## ZnRhIn2 (space group P4/mmm)
SevenNet-0 (machine-learned potential) results
formation energy per atom: -0.1 eV atom⁻¹

## Ca2CuSnN (space group P4/mmm)
r²SCAN+D3(BJ) results
formation energy per atom: -0.5 eV atom⁻¹

## I1 Lu1 O1 (space group P4/nmm, #129)
r²SCAN+D4 results
remark: doubtful: it includes the strain energy of another functional's geometry
formation energy per atom: -3.1 eV atom⁻¹

## Ca1 Hg1 Se2 (space group R-3m, #166)
PBEsol+D3(BJ) results
formation energy per atom: -1.0 eV atom⁻¹

## YBiV2O8 (space group I-4m2)
AM05 results
formation energy per atom: -2.5 eV atom⁻¹

## Ta2NbW3 (space group Cmmm)
SOGGA11 results
formation energy per atom: -0.1 eV atom⁻¹

## Cu1 Mn1 O6 Sr4 (space group C2/m, #12)
r²SCAN+rVV10 results
formation energy per atom: -2.6 eV atom⁻¹

## Cl6 Cs2 Po1 (space group Fm-3m, #225)
DFT (r2SCAN) results
formation energy per atom: -1.6 eV atom⁻¹

## B1 Cs1 N2 Na2 (space group I4/mmm, #139)
rev-vdW-DF2 results
formation energy per atom: -0.6 eV atom⁻¹

## Ti2RhPtIn2 (space group P-6m2)
DFT (PBEsol) results
formation energy per atom: -0.5 eV atom⁻¹

## Al1 Cu1 S1 Se1 (space group Cm, #8)
DFT (LDA) results
formation energy per atom: -0.6 eV atom⁻¹

## In5 Pt1 Zr1 (space group P4/mmm, #123)
DFT (r2SCAN) results
formation energy per atom: -0.4 eV atom⁻¹

## Li1 Mg3 Sc8 (space group Cm, #8)
DFT (LDA) results
remark: doubtful: it includes the strain energy of another functional's geometry
formation energy per atom: 0.0 eV atom⁻¹

## Ge1 K2 Mg1 S4 (space group I-42m, #121)
MS-B86bl results
formation energy per atom: -1.0 eV atom⁻¹

## Ni3 Y2 Zn1 (space group R-3m, #166)
PET-OMat-S (machine-learned potential) results
formation energy per atom: -0.4 eV atom⁻¹

## TaZnGa2 (space group P4/mmm)
MS1 results
formation energy per atom: -0.1 eV atom⁻¹